## tetragonal TiAl in P4/mmm, Br_i diffusion, along the slowest direction, in the (001) plane
RPBE + harmonic transition-state theory on rescaled r2SCAN geometries and vibrations results
remark: not checked against measurements; run without spin, though r2SCAN would give the crystal moments; most of the impurity would be trapped at vacancies, so a measured diffusivity would be lower
common logarithm of the diffusion constant in m² s⁻¹ at 100 °C: -27.9
common logarithm of the diffusion constant in m² s⁻¹ at 400 °C: -18.2
common logarithm of the diffusion constant in m² s⁻¹ at 800 °C: -13.6
Arrhenius activation energy Ea of diffusion at 400 °C: 1.62 eV
log10 of the diffusion pre-exponential factor D0 (m²/s) at 400 °C: -6.0

## amorphous oxide of In and Ga in the atomic ratio 1:2, Ga atom (bonded to 5 O; 3.50 Å from the defect) at interstitial H (charge -1; as H on metal; nearest metals Ga at 1.8 Å, In at 2.1 Å, In at 2.4 Å, In at 3.3 Å and Ga at 3.5 Å)
DFT-r2SCAN results
remark: not checked against measurements; a learned potential made the glass; usually not the lowest form at this charge; includes a lasting rearrangement of the glass; without the cell's charged background, about 0.2 eV higher per unit of positive charge; with the core hole its sign may differ
Ga 1s binding energy shift in the initial-state approximation, relative to the Ga mean in the pristine film: -0.53 eV
Ga 1s binding energy shift without final-state effects, relative to the same atom in the absence of the defect: -0.08 eV

## Ga2O3 with an amorphous structure, O atom (neighbours Ga at 1.83 Å (which has 4 O), Ga at 1.89 Å (4 O), Ga at 1.94 Å (5 O)), defect-free quenched configuration #6, spectral broadening 1 eV, measured ZnO peak used as the energy calibration standard
r2SCAN with half a core hole results
remark: not checked against measurements; a learned potential made the glass
O K-edge σ_abs at peak 1 of 2: 1.18 Mb
σ_peak (O K-edge, 2nd of 2 peaks): 1.34 Mb

## gaseous MgH(NEt2), name: (diethylamido)hydridomagnesium
CCSD(T)//ωB97X-D3(BJ) results
remark: not checked against measurements
ionisation energy (vertical): 7.47 eV
first adiabatic ionization energy: 7.22 eV

## OH-terminated α-cristobalite SiO2(101) bearing 4.9 single Si–OH groups per square nanometer, adsorbed product of the step O-SbBr2* + H2O → O-SbBr(OH)* + HBr (earlier: SbBr3 binds at O-H and loses Br as HBr), adsorbate coverage of 0.61 per nm²
r2SCAN on r2SCAN+rVV10 geometries results
remark: the product may have lower forms
adsorbate-induced VL shift vs. the surface before adsorption: -0.30 eV

## Al_5/F-TiN(111) (full F layer on the next N sites)
r2SCAN+rVV10 results
remark: an idealized termination; this method missed its lab check; reactions weren't searched for, so a lower one may exist
energy of the configuration with broken surface bonds relative to the lowest-energy intact one: -4.76 eV

## amorphous phase of In-Ga-Zn-O with 1:1:2 cation stoichiometry, O atom (bonded to 1 In, 1 Ga and 2 Zn; 3.06 Å from the defect) at interstitial H (charge -1; as a hydroxyl; nearest metals Ga at 2.3 Å, Zn at 2.4 Å, In at 3.0 Å, Ga at 3.1 Å and In at 3.1 Å)
LAK on r2SCAN geometries results
remark: such values missed their lab check; a learned potential made the glass; it may ionize in a larger cell; metals trap two of the electrons, and in HSE06 such forms are almost never as stable as charge +1
¹⁷O C_Q: -2.83 MHz

## Al3Lu in Pm-3m, interstitial N next to a vacancy of Al
RPBE results
remark: not checked against measurements
ΔEf relative to the most stable N site (Al-rich limit set by E_f = 0 for a native defect): 1.01 eV
ΔEf relative to the most stable N site (Lu-rich limit set by E_f = 0 for a native defect): 0.00 eV
relative formation energy of N (most stable site = 0) at chemical potentials midway between the two limits: 0.39 eV

## Si(100)-(2×1) with the dangling bond of each dimer atom saturated by H, band of the skeletal bend at Si bonded to C, two O and Si (the 2nd highest in wavenumber of 3 such; one mode per cell) at the reacting site after the step Si-H* + SiPh(OMe)3 → Si-SiPh(OMe)2* + MeOH, cell covering 1.2 square nanometres
r2SCAN+rVV10 results
remark: the product may have lower forms
proportion of the band due to the named motion: 33 %

## bare α-Al2O3 (1-102) substrate, C atom (in C5H7O2; bonded to O and 2 C; one of 2 alike) of reacted acetylacetone (enol) (split into C5H7O2 (on Al) and H (on O)), adsorbate coverage of 0.82 per nm²
r2SCAN ΔSCF on r2SCAN+rVV10 geometries results
remark: other products may be lower; less sure, as electrons probably drifted into a level that the hole pulls down
binding energy Eb of the carbon 1s level with respect to the vacuum level of the surface without adsorbates (calibrated to one measured line): 292.30 eV

## formation of Ga(C2H4)(C2H5)2 and NH3 from Ga(C2H5)3 and NH2 via gas-phase abstraction
PW6B95-D3(BJ)//ωB97X-D3(BJ) results
molar reaction enthalpy ΔrH at T = 298 K: -82.3 kJ/mol

## Ni(CH3C(O)CHC(CH2)O)(acac) adsorbed on Al-terminated Ni2Al3(10-11), acac: acetylacetonate
r2SCAN+rVV10//rev-vdW-DF2 results
remark: the same calculation in rev-vdW-DF2 missed its lab check
formation energy referenced to solid Ni and gas-phase CH4, H2O and H2: 7.00 eV

## alpha-Bi2Se3, B at an interstitial site, Δμi = 0 for all elements, relative to the elemental phases
DFT-HSE06 results
remark: a lower state may be missing; not checked against measurements
E_form (EF at midgap): 0.67 eV
stable charge state q at midgap EF: 3 e
formation energy E_f of the defect with charge +3 for a Fermi level at the top of the valence band: -0.58 eV
formation energy E_f of the defect with charge +1 for a Fermi level at the top of the valence band: 1.02 eV

## partially F-terminated AlN(0001) (three F to every four top Al atoms), C atom (bonded to O and 2 C; one of 2 alike) of intact adsorbed acetylacetone (enol), adsorbate coverage of 1.00 per nm²
r2SCAN+rVV10 results
remark: the slab has an unscreened polarization field; a bond of the surface opens
r(C-O): 1.27 Å
shortest C–C bond length: 1.42 Å
largest bonded C–C distance: 1.47 Å
height along the surface normal, measured from the adsorbate-free slab's topmost heavy atom: 1.1 Å

## B1-phase AlN with Zn occupying 4.17% and Sn occupying 4.17% of cation sites, fully relaxed Al44Zn2Sn2N48 supercell, one special quasi-random structure
HSE06 on r2SCAN+rVV10 geometries results
remark: this method missed its lab check
theoretical electronic band gap (counting any defect levels): 4.86 eV

## ZnCl2(s) in Pna21, etch reaction ZnCl2(s) + HI(g) → ZnClI(g) + HCl(g)
rev-vdW-DF2//r2SCAN+rVV10 results
remark: only r2SCAN+rVV10 has a lab check's verdict
overall reaction energy per atom removed: 1.06 eV